Calculated properties

barium tantalum tin oxide (Ba2TaSnO6) (Fm-3m)
functional: PBE
remark: doubtful: the cell and its end members may not have kept one structure
mixing enthalpy with respect to Pm-3m BaSnO3 and Pm-3m BaTaO3: -65.18 meV atom⁻¹